Calculated properties

We ran r2SCAN-D4//PBE0-D3(BJ) on the gas-phase reaction BiH2(nPr) → BiH + C3H8 (remark: not checked against measurements; the products need a change of spin) and found that its activation enthalpy at 298 K (one step) is 140.0 kJ/mol.
We ran PBE0-D3(BJ) on the gas-phase reaction SiH3(OH) → SiH2 + H2O (remark: not checked against measurements) and found that its activation enthalpy at 298 K (one step) is 315.8 kJ/mol and its activation entropy at 298 K and 1 bar (one step) is 4 J/(mol K).
When the gas-phase reaction Ta(CH3)3Cl2 → Ta(CH2)(CH3)Cl2 + CH4 is calculated with rev-vdW-DF2//PBE0-D3(BJ) (remark: the same calculation in ωB97M-V missed its lab check on main-group barriers), the activation enthalpy at 298 K (one step) is 142.6 kJ/mol.
We ran PBE0-D3(BJ)//ωB97X-D3(BJ) on the reaction of Zn(C2H5)2 with HCOOH to form Zn(C2H5)(HCOO) and C2H6 in the gas phase (remark: the same calculation in ωB97M-V missed its lab check on activation energies) and found that its activation enthalpy at 298 K (from separated reactants, singlet path) is -12.3 kJ/mol.
We ran CCSD(T)//PBE0-D3(BJ) on the gas-phase reaction Sc(OiPr)3 → ScH(OiPr)2 + Me2CO (remark: not checked against measurements; the saddle lies below the separated products; a lower saddle may have been missed) and found that its activation enthalpy at 298 K (one step) is 125.0 kJ/mol.
We ran r2SCAN-D4//PBE0-D3(BJ) on the gas-phase reaction SeH(NiPr2) → SeH(NHiPr) + propene (remark: not checked against measurements) and found that its activation enthalpy at 298 K (one step) is 231.6 kJ/mol.
We ran PBE0-D3(BJ)//ωB97X-D3(BJ) on the gas-phase ligand-exchange reaction Rh(CH2CHCH2)3 + SiH2I2 → Rh(CH2CHCH2)2I + SiH2ICH2CHCH2 (remark: not checked against measurements) and found that its activation enthalpy at 298 K (from separated reactants, singlet path) is 16.1 kJ/mol.
We ran ωB97M(2)//PBE0-D3(BJ) on the gas-phase reaction HfEt(NMe2)3 → HfH(NMe2)3 + C2H4 (remark: not checked against measurements) and found that its activation enthalpy at 298 K (one step) is 147.1 kJ/mol.
When the gas-phase protolysis IrCp(CO)2 + CH3OH → Ir(CH3O)(CO)2 + CpH is calculated with r2SCAN-D4//ωB97X-D3(BJ) (remark: the same calculation in ωB97M-V missed its lab check on activation energies; the saddle lies below the separated products), the activation enthalpy at 298 K (from separated reactants, singlet path) is 61.5 kJ/mol.
We ran CCSD(T)//PBE0-D3(BJ) on the gas-phase reaction Ti(NiPr2)(OMe)3 → Ti(NHiPr)(OMe)3 + propene (remark: not checked against measurements) and found that its activation enthalpy at 298 K (one step) is 281.0 kJ/mol.
When the gas-phase reaction SnMe3(NHMe) → SnHMe3 + HN=CH2 is calculated with PBE0-D3(BJ) (remark: not checked against measurements), the activation enthalpy at 298 K (one step) is 246.8 kJ/mol and the activation entropy at 298 K and 1 bar (one step) is -19 J/(mol K).
We ran r2SCAN-D4//PBE0-D3(BJ) on the gas-phase reaction BH2(NEt2) → BH3 + EtN=CHMe (remark: not checked against measurements; the saddle lies below the separated products) and found that its activation enthalpy at 298 K (one step) is 190.8 kJ/mol.
We ran PBE0-D3(BJ)//ωB97X-D3(BJ) on the gas-phase oxidative addition of N2H4 to RhCl(PF3) to form Rh(NH2)2Cl(PF3) (remark: the same calculation in ωB97M-V missed its lab check on activation energies) and found that its activation enthalpy at 298 K (from separated reactants, triplet path) is 44.4 kJ/mol.
When the reaction of SiH2Cl2 with HCOOH to form SiH2ClOCHO and HCl in the gas phase is calculated with r2SCAN-D4//ωB97X-D3(BJ) (remark: the same calculation in ωB97M-V missed its lab check on activation energies), the activation enthalpy at 298 K (from separated reactants, singlet path) is 53.7 kJ/mol.
We ran ωB97M-V//ωB97X-D3(BJ) on the gas-phase reaction Hf(CH3)2Cp2 + SiH(OSiH3)3 → Hf(Si(OSiH3)3)(CH3)Cp2 + CH4 (second reactant: a molecular model of a hydride; surface modeled: silica) (remark: not checked against measurements) and found that its activation enthalpy at 298 K (from separated reactants, singlet path) is 114.4 kJ/mol.
We ran CCSD(T)//PBE0-D3(BJ) on the gas-phase reaction InH2(NiPr2) → InH + HNiPr2 (remark: not checked against measurements) and found that its activation enthalpy at 298 K (one step) is 192.1 kJ/mol.